Computed values

two-atom system of uncharged Rb and Rh in free space, state: lowest found, energy reference: free atoms by scalar-relativistic Hartree-Fock (remark: not checked against measurements) -> pair interaction energy at an interatomic distance of 1.3 Å 50.04 eV, pair interaction energy at an interatomic distance of 1.4 Å 32.74 eV, pair interaction energy at an interatomic distance of 1.5 Å 21.58 eV, pair interaction energy at an interatomic distance of 1.6 Å 14.39 eV, pair interaction energy at an interatomic distance of 1.8 Å 6.966 eV, pair interaction energy at an interatomic distance of 2 Å 3.794 eV
unimolecular decomposition of SiFCl(g) to SiCl(g) and F(g) by r²SCAN-D4//ωB97X-D3(BJ) (remark: not checked against measurements) -> bond dissociation energy (BDE) at 0 K 6.24 eV
SiH(ads) on Ru(0001), lateral cell area: 1.02 nm² by RPBE//rev-vdW-DF2 (remark: lies above a mixture of thinner and denser layers in rev-vdW-DF2) -> mean reaction energy per adsorbate for forming the adlayer from SiH4(g) and H2(g), at 3.9 nm⁻² -1.34 eV
glassy Ga2O3, O atom (neighbours Ga at 1.84 Å (which has 4 O), Ga at 1.90 Å (5 O), Ga at 1.94 Å (3 O); 2.7 Å from the defect) at an O vacancy (charge +1; the missing O was bonded to 3 Ga; nearest metals Ga at 1.9 Å, Ga at 2.2 Å, Ga at 2.6 Å, Ga at 2.7 Å and Ga at 2.9 Å) by r2SCAN (remark: not checked against measurements; a learned potential made the glass; this form is never the stable one in HSE06) -> oxygen-17 isotropic hyperfine coupling (HFC) -131 MHz, oxygen-17 principal hyperfine parameter A of smallest magnitude -121 MHz, principal ¹⁷O HFCC (middle in magnitude) -121 MHz, largest-magnitude principal value of the ¹⁷O hyperfine tensor -151 MHz
the gas-phase reaction Al(OtBu)3 + H2O → Al(OH)(OtBu)2 + tBuOH by CCSD(T)//PBE0-D3(BJ) (remark: not checked against measurements) -> reaction enthalpy ΔHr at T = 298 K 4.7 kJ mol⁻¹
clean TiN(100) vs. a-SiO2 with 4.1 OH/nm², initial uptake of HfCl4 after the inhibitor 3-hexyne (100 Pa; a layer with a one-molecule gap in each cell wherever it stays), 10 Pa precursor partial pressure by transition-state theory on rev-vdW-DF2//r²SCAN+rVV10 (no better than guessing on published processes) (remark: this method missed its lab check on sticking probabilities; first steps on ideal surfaces, not a film's selectivity; one patch of a glass that a learned potential made; the slab has a lower form; this approach missed its lab check on selectivity; uptake on TiN(100) may be too high) -> log₁₀ of the uptake-rate ratio of TiN(100) to SiO2 at 150 °C 0.1, log₁₀ of the uptake-rate ratio of TiN(100) to SiO2 at 250 °C 0.4
monoclinic HfO2, F-F pair (F_O–F_O), charge -2, on the O site with 3 Hf at 2.04 to 2.14 Å, atom: Hf with 5 O at 2.06 to 2.66 Å and 1 F at 2.25 Å, 1.8 Å from the defect by HSE06 ΔSCF on r²SCAN geometries (remark: such values missed their lab check, which had only other elements; the frozen core may make Hf's shifts 10 to 20% too large) -> Hf 4f binding energy shift with respect to the pristine bulk -2.39 eV
tetragonal P42/nmc phase of HfO2 with Sn on 6.25% of the cation sublattice and charge-uncompensated vacancies on 1.56% of the O sublattice, fully relaxed, single Hf30Sn2O63 SQS by LDA (remark: not checked against measurements; the tetragonal cell is distorted, and is tetragonal only on average) -> calculated VBM–CBM gap (counting any defect levels) 2.7 eV
Mg2Ni3Si (R-3m), r2SCAN structure by PBEsol -> ρλ along the a axis at constant λ 29.1 ×10⁻¹⁶ Ω m², (ρ₀λ)_c, constant mean free path 9.09 ×10⁻¹⁶ Ω m², ρλ product (constant mean free path, from the direction-averaged conductivity) 16.8 ×10⁻¹⁶ Ω m²
bare anatase TiO2(101), ordered monolayer of the sulfonic acid C4H10O3S (R-SO3H → RSO3* + H*, R = butyl, H* on a surface anion), 5.17 molecules per nm², 2 per cell by rev-vdW-DF2 (remark: not checked against measurements) -> per-molecule reaction energy ΔEr (from the uncoated surface and gaseous reactant, ΔEr < 0 favorable) -1.68 eV, reaction energy per unit area relative to the uncoated surface and gas-phase molecules (negative = favorable) -8.7 eV/nm²
polar orthorhombic (Pca21) HfO2 with Ce on 3.12% of the cation sites, no applied stress, random alloy modelled by one Hf31CeO64 SQS, single-domain, axis convention: 1 the longest axis, 3 parallel to P on the fluorite-referenced branch by PBEsol (remark: not checked against measurements) -> e33 -1.39 C/m², e31 -1.51 C/m², e32 -1.41 C/m², e15 -0.21 C/m², e24 0.68 C/m²
pristine NiAl (110) facet, Al atom (bonded to O and 2 C, and to Ni of the surface) of intact adsorbed AlMe2(OiPr), θ = 1.08 nm⁻² by RPBE ΔSCF on r²SCAN+rVV10 geometries (remark: not checked against measurements) -> core-level Al 2p3/2 binding-energy shift (relative to Al bonded to O and 2 C in gaseous AlMe2(OiPr), after adding the adsorbate-free surface's work function) -2.24 eV
gas-phase reaction Si(OMe)3(dmp) → Si(OMe)3 + dmp, dmp: 3-dimethylaminopropyl by a collision-limit estimate on PBE0-D3(BJ) (remark: not checked against measurements) -> log10 of the upper-bound first-order rate constant (s⁻¹) in the high-pressure limit at 200 °C -20.0, log10 of the upper-bound first-order rate constant (s⁻¹) in the high-pressure limit at 300 °C -12.8, log10 of the upper-bound first-order rate constant (s⁻¹) in the high-pressure limit at 400 °C -7.7
amorphous Si3N4 with 4.3 NH2 and 4.3 NH per 100 Å² of surface, reaction N-H* + SiMe2(NMe2)2 → N-SiMe2(NMe2)* + HNMe2 (SiMe2(NMe2)2 = bis(dimethylamino)dimethylsilane), slab cell with a surface area of 1.16 nm² by ωB97M-V//r²SCAN+rVV10 (remark: not checked against measurements; its edge-sharing tetrahedra may be unusually reactive; one patch of a glass that a learned potential made; the slab has a lower form) -> E(adsorbed products) − E(separated reactants) -0.99 eV, ΔEr for non-interacting reactants going to non-interacting products -0.55 eV, gaseous product desorption energy 0.45 eV
•Si≡Si_2O centre near the interface of Si(001)/SiO2/Al:HfO2, 0.5 Å inside the Si from interface 4, where its bottom (001) surface meets SiO2 by HSE06 (remark: one site in one model; this method missed its lab check) -> Fermi contact coupling of 29Si at the atom carrying the most spin, charge state 0 -458.9 MHz
Mo(CH3C(CH2)(CH3)N) adsorbed on Mo/N-terminated β-Mo2N(001) by rev-vdW-DF2 -> Bader charge on the adsorbate (net) -0.68 e, adsorbate-induced work function change, one adsorbate per 1.08 nm² -0.28 eV, highest unscaled harmonic adsorbate frequency ω_max 3014 1/cm
O-site Cl dopant in amorphous InGaZnO (In/Ga/Zn = 1/1/2), in place of O that was bonded to Zn at 1.94 and 2.00 Å, In at 2.12 Å and Ga at 2.14 Å, Fermi energy at the conduction band edge, with respect to ½Cl2 and ½O2 by HSE06 (relaxed in HSE06) (remark: a learned potential made the glass; not checked against measurements; one site in one model; includes a lasting rearrangement of the glass) -> defect formation energy, q = -1 3.27 eV
the reaction SiCl3OCH(CH2N(CH3)2)(CH3)* → dmap* + SiCl3* on Si-terminated NiSi2(111), dmap: 1-dimethylamino-2-propoxide by r²SCAN+rVV10//rev-vdW-DF2 (remark: not checked against measurements) -> surface reaction energy ΔE, each adsorbate in its own cell -0.78 eV
gaseous Ag2(C10H19N2)2 (C10H19N2 has SMILES CC(C)(C)N=C1CCC(C)(C)[N-]1), from the crystal with space group P21/c, 2 formula units per primitive cell by rev-vdW-DF2 -> dipole moment μ 0.00 D, average silver–nitrogen bond length 2.095 Å, mean bridged Ag-Ag distance 2.679 Å
a single Rh adatom on two layers of pseudomorphic Cu on Rh(111) by PBEsol (remark: the added element's arrangement is assumed) -> energy change when the adatom swaps with a surface atom -1.093 eV
3C-SiC (F-43m), N on C's site next to a vacancy of C, in its lowest form at each charge by HSE06 (remark: not checked against measurements) -> ε(+/0) − Ev 1.96 eV, pressure dependence of the (+1/0) level above EV, d(ET − EV)/dP 15 meV/GPa, d[EC − ε(+1/0)]/dP -17 meV/GPa
B3 AlAs, interstitial Mo, dopant-favourable growth limit, μ_Mo − μ_Mo(elemental) = -0.12 eV by r²SCAN with HSE06 band edges (remark: a lower state may be missing; not checked against measurements) -> E_form at the VBM (q = +2) 1.59 eV, E_form at the VBM (q = +1) 2.08 eV, E_form at the VBM (q = 0) 3.11 eV, defect formation energy E^f for a mid-gap Fermi level 3.11 eV
c-Si, substitutional Al impurity, charge state -1, free-carrier scattering neglected, defect concentration 1 × 10²⁰ cm⁻³, T = 300 K, RTA by r²SCAN + T-matrix and Boltzmann transport (remark: this method missed its lab check on dopants that give free carriers) -> frequency below which phonons carry 50% of the heat 2.4 THz, phonon mean free path (MFP) at which cumulative κ reaches 50% of the total 720 nm
amorphous SiO2 with a surface OH density of 4.1 nm⁻², etch step (*O)SiF3 + FNO(g) → *ONO + SiF4(g) (FNO breaking the last Si-O back bond; once the site has reacted with 2 HF), Si site with initial Si-F bond lengths of 1.56, 1.57 and 1.57 Å and Si-O of 1.60 Å, cleavage of the 1.60 Å bond, 1.45 nm² surface cell by rev-vdW-DF2//r²SCAN+rVV10 (remark: r2SCAN+rVV10 missed its lab check on barriers; a lower path may exist; one patch of a glass that a learned potential made; one site of one small amorphous model; the surface is metastable, as it has a lower form) -> E_act (adsorbed reactants → TS) 0.38 eV, TS energy relative to isolated reactants 0.00 eV, reverse barrier from an intermediate 0.31 eV, overall energy barrier (largest increase from any state to a subsequent one, including desorption) 0.38 eV
α-Al2O3 (R-3c), migration of the Ni interstitial, path: the lowest for long-range travel, charge 0 by HSE06 (remark: not checked against measurements) -> lowest eigenvalue of the saddle-point elastic dipole tensor relative to the orientation-averaged ground state (positive for lattice expansion) -1.6 eV, intermediate principal component of the activation elastic dipole, saddle point minus orientation-averaged ground state (positive if it expands the crystal) 8.0 eV, largest eigenvalue of ΔPij = Pij(saddle) − ⟨Pij(ground state)⟩ averaged over orientations (positive for lattice expansion) 18.6 eV
a-InZnO (In:Zn = 1:2), H atom (neighbours Zn at 1.60 Å (which has 3 O), Zn at 1.69 Å (3 O); nearest O at 2.65 and 2.76 Å) at an O vacancy holding one H (charge -1; as H on metal; the missing O was bonded to 1 In and 3 Zn; nearest metals In at 1.9 Å, Zn at 1.9 Å, Zn at 2.3 Å, Zn at 2.4 Å and Zn at 3.6 Å) by r2SCAN (remark: such values missed their lab check, which had only other elements; a learned potential made the glass; it may ionize in a larger cell; metals trap two of the electrons, and in HSE06 such forms are almost never as stable as charge +1) -> nuclear quadrupole coupling constant C_Q of ²H 0.057 MHz, quadrupole asymmetry parameter η 0.77
an adlayer of BH on Cu(111), 0.9 nm² cell by optB88-vdW//rev-vdW-DF2 (remark: lies above a mixture of thinner and denser layers in rev-vdW-DF2) -> mean reaction energy per adsorbate for forming the adlayer from BH3(g) and H2(g), at 4.4 nm⁻² -0.90 eV, mean reaction energy per adsorbate for forming the adlayer from BH3(g) and H2(g), at 8.9 nm⁻² -0.90 eV, mean reaction energy per adsorbate for forming the adlayer from BH3(g) and H2(g), at 13.3 nm⁻² -0.86 eV
the gas-phase ligand exchange Pt(MeCp)(CH3)3 + BCl3 → Pt(MeCp)(CH3)2Cl + BCl2CH3 by ωB97X-D3(BJ) -> length of the newly formed Pt–Cl bond in the first product 2.32 Å, Pt-Cl Mayer BO (bond formed, product 1) 0.79, q_Hirshfeld(Pt) in product 1 0.49 e, distance between the newly bonded B and C atoms in the second product 1.56 Å, B-C Mayer BO (bond formed, product 2) 1.21, charge on the boron centre in the second product by Hirshfeld partitioning 0.18 e
gas-phase reaction SeCl(NHMe) → SeCl + NHMe by ωB97M-V//PBE0-D3(BJ) (remark: not checked against measurements) -> bond strength as the dissociation enthalpy at T = 298 K 242.5 kJ mol⁻¹, Gibbs free energy change of the reaction at 298 K and 1 bar 196 kJ mol⁻¹, Gibbs free energy change of the reaction at 500 K and 1 bar 164 kJ mol⁻¹, Gibbs free energy change of the reaction at 700 K and 1 bar 132 kJ mol⁻¹
adsorbate-free Si(001)-(2×1) with one P atom immediately below the reaction site, reaction PH3(g) → PH2* + H* (dissociative adsorption) at the two atoms of one dimer (bare Si and bare Si), lateral cell area of 2.36 nm² by HSE06-D3(BJ)//r²SCAN+rVV10 (remark: not checked against measurements; its electronic state is in doubt) -> energy of the product relative to the separated reactants -2.54 eV
hydrogenated amorphous silicon carbonitride (SiCN:H) with 39% H (modelled as Si36N22C28H54), reaction Si-N + H2S → Si-SH + H-N of one molecule with one Si-N bond, lowest found in a search over such bonds by rev-vdW-DF2 on r²SCAN+rVV10 geometries (remark: the same calculation in r2SCAN+rVV10 missed its lab check on reaction energies; the glass is a bond-switching model) -> product-state energy with the free molecule plus empty glass as the zero of energy (negative = more stable) -1.05 eV
an O vacancy near the interface of amorphous Al2O3 on β-Ga2O3(-201), 5.4 Å into the amorphous Al2O3 from interface 2, at a site bonded to 3 Al by HSE06 (remark: one site in one model; not converged with the cell's size; a lower structure may be missing; this method missed its lab check) -> effective correlation energy U for defect charge q = +1 -0.98 eV